Calculated properties

Ba₂ScHfS₆ in Fm3̄m by r²SCAN+rVV10 -> interband ε2 (3 eV) 4.9, interband ε2 (5 eV) 4.7
Sr2CuAuP2 in P-6m2 by DFT-r2SCAN -> interband ε2 (0.5 eV) 8.0, interband ε2 (0.75 eV) 3.0, interband ε2 (1 eV) 2.9, interband ε2 (1.25 eV) 2.7, interband ε2 (1.5 eV) 2.5, interband ε2 (2 eV) 9.2
TiNi₅Ga₂ in I4/mmm by DFT-r2SCAN -> interband ε2 (0.5 eV) 29, interband ε2 (0.75 eV) 46, interband ε2 (1 eV) 37, interband ε2 (1.25 eV) 31, interband ε2 (1.5 eV) 47, interband ε2 (2 eV) 32
YMg₂Ga₄ in C2/c by DFT-r2SCAN -> interband ε2 (3 eV) 20, interband ε2 (5 eV) 6.1
CrB-type strontium monogermanide by DFT-r2SCAN -> interband ε2 (3 eV) 13, interband ε2 (5 eV) 5.7
BaZn2Al3 in P6/mmm by DFT-r2SCAN -> interband ε2 (3 eV) 13, interband ε2 (5 eV) 3.7
VFe6Co in P4/mmm by DFT-r2SCAN -> interband ε2 (0.5 eV) 64, interband ε2 (0.75 eV) 45, interband ε2 (1 eV) 29, interband ε2 (1.25 eV) 30, interband ε2 (1.5 eV) 31, interband ε2 (2 eV) 29
SrCa₂Au₃ in Cmmm by DFT-r2SCAN -> interband ε2 (0.5 eV) 32, interband ε2 (0.75 eV) 8.9, interband ε2 (1 eV) 4.9, interband ε2 (1.25 eV) 4.0, interband ε2 (1.5 eV) 3.7, interband ε2 (2 eV) 3.4
La₂IrPdAs₂O₂ in P4̄m2 by DFT-r2SCAN -> interband ε2 (0.5 eV) 16, interband ε2 (0.75 eV) 15, interband ε2 (1 eV) 9.0, interband ε2 (1.25 eV) 1.9, interband ε2 (1.5 eV) 0.60, interband ε2 (2 eV) 1.4
Ta₃V₂Ru in P4/mmm by DFT-r2SCAN -> interband ε2 (3 eV) 19, interband ε2 (5 eV) 14
HfCoPdZn in F4̄3m by DFT-r2SCAN -> interband ε2 (0.5 eV) 47, interband ε2 (0.75 eV) 37, interband ε2 (1 eV) 30, interband ε2 (1.25 eV) 29, interband ε2 (1.5 eV) 24, interband ε2 (2 eV) 17
Ba₂PtBi₅ in I4mm by r²SCAN+rVV10 -> interband ε2 (3 eV) 8.7, interband ε2 (5 eV) 5.7
Ta₂Ga₅ in P4/mbm by DFT-r2SCAN -> interband ε2 (3 eV) 19, interband ε2 (5 eV) 13
Ba3Y3MgSe8 in R-3m by r²SCAN+rVV10 -> interband ε2 (0.5 eV) 1.5, interband ε2 (0.75 eV) 0.22, interband ε2 (1 eV) 0.07, interband ε2 (1.25 eV) 0.16, interband ε2 (1.5 eV) 0.77, interband ε2 (2 eV) 0.20
Au2SnBi in R-3m by DFT-r2SCAN -> interband ε2 (0.5 eV) 136, interband ε2 (0.75 eV) 48, interband ε2 (1 eV) 33, interband ε2 (1.25 eV) 28, interband ε2 (1.5 eV) 27, interband ε2 (2 eV) 21
Y8Ge3PSe3 in R-3m by r²SCAN+rVV10 -> interband ε2 (0.5 eV) 26, interband ε2 (0.75 eV) 15, interband ε2 (1 eV) 12, interband ε2 (1.25 eV) 12, interband ε2 (1.5 eV) 12, interband ε2 (2 eV) 11
Rh₁₈Zn₁₁B₈ in P4/mbm by DFT-r2SCAN -> interband ε2 (0.5 eV) 75, interband ε2 (0.75 eV) 42, interband ε2 (1 eV) 26, interband ε2 (1.25 eV) 24, interband ε2 (1.5 eV) 22, interband ε2 (2 eV) 17
Ti₂NbGa₄ in I4/mmm by DFT-r2SCAN -> interband ε2 (0.5 eV) 53, interband ε2 (0.75 eV) 29, interband ε2 (1 eV) 24, interband ε2 (1.25 eV) 22, interband ε2 (1.5 eV) 21, interband ε2 (2 eV) 19
Ir₄PdIn₅ in P4/mmm by DFT-r2SCAN -> interband ε2 (3 eV) 12, interband ε2 (5 eV) 8.4
Sr₂InSbP in P2₁/m by r²SCAN+rVV10 -> interband ε2 (3 eV) 11, interband ε2 (5 eV) 7.2
SrPt₃In₂ in P6/mmm by DFT-r2SCAN -> interband ε2 (0.5 eV) 21, interband ε2 (0.75 eV) 45, interband ε2 (1 eV) 50, interband ε2 (1.25 eV) 23, interband ε2 (1.5 eV) 21, interband ε2 (2 eV) 13
Ti₃TaN₄ in Pm3̄m by DFT-r2SCAN -> interband ε2 (3 eV) 2.3, interband ε2 (5 eV) 5.4
ordered Mg₀.₈Zn₀.₂In in P4/mmm by DFT-r2SCAN -> interband ε2 (3 eV) 6.1, interband ε2 (5 eV) 1.1
Ca₂Y₂In₃ in R3̄m by DFT-r2SCAN -> interband ε2 (0.5 eV) 47, interband ε2 (0.75 eV) 31, interband ε2 (1 eV) 29, interband ε2 (1.25 eV) 24, interband ε2 (1.5 eV) 19, interband ε2 (2 eV) 17